| Crystal | Space group | Case | Functional | Remark | Result |
|---|---|---|---|---|---|
| ScMo2Al4 | I4/mmm | - | DFT-r2SCAN | - | ΔH_f -0.41 eV/atom |
| GeSiO4 | P-421m | - | DFT-PBEsol | - | ΔH_f -2.29 eV/atom |
| BaZrIr | P4/nmm | (100) surface, 14.0 Å film | optB88-vdW | doubtful: it includes the strain energy of another functional's geometry | surface energy per unit area 1.12 J/m2 |
| NpIr2Si2 | Cmme | V(Si)× (4-fold site), 30 atoms/cell | DFT-PBEsol | not the ground state | average displacement of first-nearest-neighbor atoms away from the defect site -0.577 Å; largest displacement magnitude among host-lattice atoms 0.585 Å |
| ZrRuRhGa | F-43m | - | SCAN+rVV10 | - | theoretical bandgap 0.00 eV |
| VTe2 | P-3m1 | Sn(V), 1 out of 9 | rVV10 | - | N(E) within ~0.4 eV of E_F 0.788 states/eV per atom; spin polarization around the Fermi energy 49.45 %; net spin magnetisation per cell 10.65 μ_B; largest single-site spin moment (m_max) 1.484 μ_B |
| Cu2SiS2Se | Imm2 | (010) slab, film thickness 22.0 Å | DFT-HSE06 | - | average distance from each atom to its closest neighbor 2.196 Å; distance between the top and bottom atomic planes of the slab 20.39 Å; shortest interatomic distance 2.073 Å |
| AgAl | C2/m | (100) slab, film thickness 8.2 Å | HSEsol | doubtful: it includes the strain energy of another functional's geometry | surface energy per unit area 1.23 J/m2 |
| PuRh3 | Pm-3m | Sn(Rh), 1 out of 24 | DFT-PBEsol | - | N(E) within ~0.4 eV of E_F 2.112 states/eV per atom; spin polarization around the Fermi energy 68.01 %; net spin magnetisation per cell 26.13 μ_B; largest single-site spin moment (m_max) 3.970 μ_B |
| NbSn2PtS8 | P2/m | sheet, 1 layer | rVV10 | - | ΔH_f -0.50 eV/atom |
| Ba4GeBr4 | C2/m | (010) slab, film thickness 9.5 Å | HISS+SOC | - | ionization potential (IP) 2.59 eV |
| Rh5Pt3 | P4/mmm | (110) surface, 7.7 Å film | DFT-r2SCAN | doubtful | N(E) within ~0.2 eV of E_F 1.578 states/eV per atom |
| Ti5Sn3 | P63/mcm | - | DFT-HSE06 | - | N(E) within ~0.4 eV of E_F 0.510 states/eV per atom |
| TeSe | P212121 | (010) slab, film thickness 16.4 Å | DFT-PBEsol | doubtful | N(E) within ~0.2 eV of E_F 0.319 states/eV per atom |
| W3Si4 | I4/mmm | Zn substituting for Si (10-fold site), 5% Zn | DFT-r2SCAN | - | a-axis lattice constant 3.187 Å; c-axis length 19.01 Å; doped-site bond distance d_avg, averaged over the 10 nearest neighbours 2.635 Å; relative change in volume per atom 0.330 % |
| LaRhNiSnSb | P4/nmm | (100) slab, film thickness 6.6 Å | DFT-r2SCAN | - | surface energy per unit area 1.17 J/m2 |
| Mn2Ga | I4/mmm | - | DFT-r2SCAN | doubtful | c-axis length 8.770 Å |
| CsMnO6At | P312 | neutral O interstitial, 27-atom cell | BEEF-vdW | doubtful | net spin magnetisation per cell 6.999 μ_B; largest single-site spin moment (m_max) 2.571 μ_B |
| Y4SnPTe2 | P2/m | V(Te)× (site 1 of 2), 32 atoms per supercell, pure elements as reference | r2SCAN+SOC | doubtful: it includes the strain energy of another functional's geometry | energy of formation 4.29 eV |
| Pd2Pt2Ni4Si3Ge | Pm | - | DFT-PBEsol | - | volume per atom 12.7 Å³ per atom |
| Zn3Sn2SiO9 | C2 | - | DFT-PBEsol | doubtful | direction-averaged hole mass m_h (harmonic mean) 1.805 mₑ |
| DyCu4Al8 | C2/m | Zn(Cu), 1 out of 8 | DFT-PBEsol | - | a-axis lattice constant 10.17 Å; cell parameter along the b axis 8.758 Å; c-axis length 5.086 Å; doped-site bond distance d_avg, averaged over the 10 nearest neighbours 2.634 Å; relative change in volume per atom 1.039 % |
| SrAg2GaSi | - | (100) thin film, thickness t ≈ 9 Å (ordered-cell indices) | DFT-PBEsol | - | theoretical bandgap 0.00 eV |
| InGa3N2As2 | R3m | Si(N) (next to 3 Ga and 1 In), 1 out of 8 | SCAN+rVV10 | doubtful: it includes the strain energy of another functional's geometry | energy of substitution 0.08 eV |